{"compound": "HfO2(-111) (monoclinic, fluorinated, F coverage 18.3 nm⁻²)", "system": "surface Hf atom (bonded to 4 O and 4 F; 2.7 Å below the adsorbate-free surface's top heavy atom; one of 3 alike) beside intact adsorbed aniline, coverage 0.76 per nm²", "method": "r²SCAN on r²SCAN+rVV10 geometries", "remark": "the surface is metastable, as it has a lower form; a bond of the surface opens", "Hf Bader charge (ground state) [e]": 2.69, "Bader atomic charge q(Hf) in the core-hole final state, hole charge counted [e]": 2.86, "difference between the highest and lowest initial-state Hf 4f7/2 shifts of like atoms [eV]": 0.10}